Calculated properties

## Br replacing one Rh atom at a depth of 0.5 Å in Si-terminated RhSi(011) (MnP structure), b < a < c setting, Br relaxes off-site
BEEF-vdW on rescaled rev-vdW-DF2 geometries results
remark: the same calculation in rev-vdW-DF2 missed its lab check on pure metals; metastable, as the impurity lies lower away from the site; reference state: a whole plane shifted sideways, so it may depend on the slab's size; reference state: metastable, as a structure with a displaced host atom lies lower
E_seg (vs. equivalent site 3.3 Å deep, negative when this site is preferred): -3.90 eV